Q: What does HSE06 give for Na2BeGeSe4 (space group I-4)?
A: The theoretical widest gap in the density of states around EF is 2.950 eV and the theoretical E_LUMO − E_HOMO is 2.950 eV.

Task: estimate the DD-r2SCANH result for KMnCO3F (space group P-6c2) (remark: not the ground state).
Answer: theoretical widest gap in the density of states around EF 6.980 eV, theoretical E_LUMO − E_HOMO 6.980 eV and largest on-site spin moment 4.476 μB

Q: What does SCAN+rVV10 give for a Ru atom occupying a Zn lattice site (Ru_Zn) in chalcopyrite-type zinc silicon phosphide (25% Ru doping)?
A: The theoretical widest gap in the density of states around EF is 0.248 eV and the theoretical E_LUMO − E_HOMO is 0.000 eV.
Experiment gives undoped ZnSiP2 (chalcopyrite, I-42d) a band gap of 2.1 eV.

Q: What does DD-r2SCANH give for a Zr atom occupying a Sn lattice site (Zr_Sn) (site 1 of 2) in SnS2 (tin disulfide) (space group R-3m) (substituted fraction x = 1/12)?
A: The theoretical widest gap in the density of states around EF is 1.867 eV and the theoretical E_LUMO − E_HOMO is 1.867 eV.
Experiment gives undoped SnS2 (P-3m1) a band gap of 2.2 eV (298 K, direct).